PBE gives monoclinic PtNi3GeSi3 [Pm, monoclinic] a density of states within about 0.2 eV of the Fermi level of 0.332 states/eV per atom, a shear modulus (Hill average) of 71.14 GPa and a Young's modulus (Hill average) of 185.6 GPa.

PBEsol predicts that AgNO3 [R3m] has a shear modulus (Hill average) of 5.17 GPa, a Young's modulus (Hill average) of 14.93 GPa and a Poisson's ratio (Hill average) of 0.442.